Simulation summary

Within transition-state theory on r2SCAN+rVV10, a Cu monomer on Ag(100) (remark: this method missed its lab check on barriers) is found to have a hop frequency per pathway in the easiest direction at 25 °C of 2.6 s⁻¹, a hop frequency per pathway in the easiest direction at 100 °C of 730 s⁻¹, a hop frequency per pathway in the easiest direction at 250 °C of 440000 s⁻¹ and a hop frequency per pathway in the easiest direction at 400 °C of 1.6e+07 s⁻¹.
an isolated W adatom on 2 ML of pseudomorphic Pt on Ru(0001) was studied in transition-state theory on PBEsol (remark: not checked against measurements; the adatom is metastable, as it's lower once it enters or rearranges the surface; the added element's arrangement is assumed; the prefactor is assumed, and may be tenfold off; only a scale, as the barrier is under 3 kT), where its hop frequency per pathway in the easiest direction at 400 °C equals 9.5e+11 s⁻¹.
a single Sn adatom on bare NiSi(010), in the setting Pnma, whose b is the shortest axis was studied in transition-state theory on RPBE with r2SCAN+rVV10's prefactor (remark: the same calculation in r2SCAN+rVV10 missed its lab check on barriers; probably depends on the cell's size; the thin slab distorts; the surface is metastable, as it has a lower form), where its hop frequency per pathway in the easiest direction at 25 °C equals 280 s⁻¹, its hop frequency per pathway in the easiest direction at 100 °C equals 28000 s⁻¹, its hop frequency per pathway in the easiest direction at 250 °C equals 5.3e+06 s⁻¹ and its hop frequency per pathway in the easiest direction at 400 °C equals 9.7e+07 s⁻¹.
a single W adatom on the Al(111) surface whose outermost layer is one-quarter Ag was studied in transition-state theory on PBEsol (remark: not checked against measurements; the adatom is metastable, as it's lower once it enters or rearranges the surface; functionals disagree on its spin; the added element's arrangement is assumed; the prefactor is assumed, and may be tenfold off), where its hop frequency per pathway in the easiest direction at 25 °C equals 2.2e+09 s⁻¹, its hop frequency per pathway in the easiest direction at 100 °C equals 1.4e+10 s⁻¹, its hop frequency per pathway in the easiest direction at 250 °C equals 1.2e+11 s⁻¹ and its hop frequency per pathway in the easiest direction at 400 °C equals 4.2e+11 s⁻¹.
Within transition-state theory on r2SCAN+rVV10 with PBEsol's prefactor, a single V adatom on Rh(110) (remark: this method missed its lab check on barriers; the adatom is metastable, as it's lower once it enters or rearranges the surface; functionals disagree on its spin; the slab's magnetism may be an artefact; only a scale, as the barrier is under 3 kT) is found to have a hop frequency per pathway in the easiest direction at 250 °C of 1.3e+11 s⁻¹ and a hop frequency per pathway in the easiest direction at 400 °C of 2.3e+11 s⁻¹.
Within transition-state theory on r2SCAN+rVV10, an isolated Pb adatom on the bare InP(110) surface (remark: this method missed its lab check on barriers) is found to have a hop frequency per pathway in the easiest direction at 25 °C of 100000 s⁻¹, a hop frequency per pathway in the easiest direction at 100 °C of 2.8e+06 s⁻¹, a hop frequency per pathway in the easiest direction at 250 °C of 1.2e+08 s⁻¹ and a hop frequency per pathway in the easiest direction at 400 °C of 1e+09 s⁻¹.
a single Pt adatom on bare ZrN(100) was studied in transition-state theory on r2SCAN+rVV10 (remark: this method missed its lab check on barriers; the program warned about an electronic state), where its hop frequency per pathway in the easiest direction at 25 °C equals 6e+07 s⁻¹, its hop frequency per pathway in the easiest direction at 100 °C equals 4.6e+08 s⁻¹, its hop frequency per pathway in the easiest direction at 250 °C equals 4.6e+09 s⁻¹ and its hop frequency per pathway in the easiest direction at 400 °C equals 1.7e+10 s⁻¹.
a single Os atom adsorbed on the bare Ta-terminated θ-TaN(0001) surface was studied in transition-state theory on r2SCAN+rVV10 with rev-vdW-DF2's prefactor (remark: this method missed its lab check on barriers; the program warned about an electronic state; the slab's magnetism may be an artefact), where its hop frequency per pathway in the easiest direction at 25 °C equals 25000 s⁻¹, its hop frequency per pathway in the easiest direction at 100 °C equals 990000 s⁻¹, its hop frequency per pathway in the easiest direction at 250 °C equals 6.5e+07 s⁻¹ and its hop frequency per pathway in the easiest direction at 400 °C equals 6.6e+08 s⁻¹.